{"formula": "AlPGeS", "sg": "P3m1", "xc": "HSE06+D3", "density [g/cm3]": 3.039, "average nearest-neighbor distance [Å]": 2.317, "a [Å]": 3.599, "lattice parameter c [Å]": 7.922, "average distance from the Ge site to its 4 nearest neighbors [Å]": 2.367}
{"formula": "Rh5Ni3", "sg": "Cmmm", "xc": "r²SCAN", "density [g/cm3]": 11.17, "average nearest-neighbor distance [Å]": 2.601, "a [Å]": 7.390, "b [Å]": 7.485, "lattice parameter c [Å]": 3.711, "average distance from the Rh site to its 12 nearest neighbors [Å]": 2.631}
{"formula": "Au2CdSiS2Se2", "sg": "C2", "xc": "HSE", "density [g/cm3]": 6.500, "average nearest-neighbor distance [Å]": 2.311, "a [Å]": 12.84, "b [Å]": 5.424, "lattice parameter c [Å]": 5.934, "β (conventional cell) [°]": 110.7}
{"formula": "MnF3", "sg": "Pm-3m", "case": "spins alternating (110) planes", "xc": "GGA-PBEsol", "density [g/cm3]": 3.291, "average nearest-neighbor distance [Å]": 1.918, "experiment": "MnF3 (triclinic, distorted rhombohedral, P-1): density = 3.66 g/cm³ (powder, X-ray diffraction)"}
{"formula": "BeHg4S5", "sg": "R3m", "xc": "r²SCAN", "density [g/cm3]": 6.826, "average nearest-neighbor distance [Å]": 2.395, "a [Å]": 4.017, "lattice parameter c [Å]": 50.74, "average distance from the Hg site to its 4 nearest neighbors [Å]": 2.543}
{"formula": "CrTiH5", "sg": "Immm", "xc": "r²SCAN", "density [g/cm3]": 2.712, "average nearest-neighbor distance [Å]": 1.715, "a [Å]": 3.365, "b [Å]": 5.429, "lattice parameter c [Å]": 7.031, "mean first-shell distance ⟨R⟩ for the H site [Å]": 1.744}
{"formula": "La3Ga", "sg": "P4/mmm", "xc": "GGA-PBEsol", "density [g/cm3]": 6.756, "average nearest-neighbor distance [Å]": 3.299, "a [Å]": 3.726, "lattice parameter c [Å]": 8.613, "mean first-shell distance ⟨R⟩ for the La site [Å]": 3.570}
{"formula": "Pb2Hg2SeTe3", "sg": "P-4m2", "xc": "HSE", "density [g/cm3]": 6.734, "average nearest-neighbor distance [Å]": 2.910, "a [Å]": 4.688, "lattice parameter c [Å]": 14.33, "average distance from the Hg site to its 4 nearest neighbors [Å]": 2.791}
{"formula": "Ce2MnIr2", "sg": "C2/m", "xc": "GGA-PBEsol", "density [g/cm3]": 12.19, "average nearest-neighbor distance [Å]": 2.678, "a [Å]": 7.103, "b [Å]": 8.061, "lattice parameter c [Å]": 7.093, "β (conventional cell) [°]": 105.1}
{"formula": "In2Al2PSb3", "sg": "P4mm", "xc": "GGA-PBEsol", "density [g/cm3]": 5.819, "average nearest-neighbor distance [Å]": 2.692, "a [Å]": 4.037, "lattice parameter c [Å]": 11.90, "mean first-shell distance ⟨R⟩ for the Al site [Å]": 2.802}
{"formula": "SnPbSe2", "sg": "P4/mmm", "xc": "r²SCAN", "density [g/cm3]": 7.066, "average nearest-neighbor distance [Å]": 3.052, "a [Å]": 4.316, "lattice parameter c [Å]": 6.104, "average distance from the Pb site to its 6 nearest neighbors [Å]": 3.052}
{"formula": "HfPtSe4", "sg": "C2/m", "xc": "r2SCAN+D3(BJ)", "density [g/cm3]": 8.060, "average nearest-neighbor distance [Å]": 2.564, "a [Å]": 13.48, "b [Å]": 3.720, "lattice parameter c [Å]": 6.201, "β (conventional cell) [°]": 114.0}
{"formula": "Ga7N2P3As2", "sg": "R3m", "xc": "r²SCAN", "density [g/cm3]": 4.909, "average nearest-neighbor distance [Å]": 2.208, "a [Å]": 3.727, "lattice parameter c [Å]": 64.01, "mean first-shell distance ⟨R⟩ for the Ga site [Å]": 2.280}
{"formula": "Ba2FePtO6", "sg": "Fm-3m", "case": "-0.8% biaxial strain in the (110) plane", "xc": "r²SCAN", "density [g/cm3]": 7.993, "average nearest-neighbor distance [Å]": 2.165, "d_min(O–first shell) [Å]": 1.994, "longest O–neighbour distance in the first coordination sphere [Å]": 2.016, "strain perpendicular to the (110) plane [%]": 0.606}
{"formula": "Cr2Pt9Cu", "sg": "I4/mmm", "case": "I4/mmm order with 56% unlike pairs", "xc": "GGA-PBEsol", "density [g/cm3]": 18.66, "average nearest-neighbor distance [Å]": 2.710, "a [Å]": 5.451, "lattice parameter c [Å]": 23.04}
{"formula": "Ag2ScAlO4", "sg": "R-3m", "xc": "r²SCAN", "density [g/cm3]": 5.881, "average nearest-neighbor distance [Å]": 2.041, "a [Å]": 3.041, "lattice parameter c [Å]": 74.37, "average distance from the Ag site to its 2 nearest neighbors [Å]": 2.092}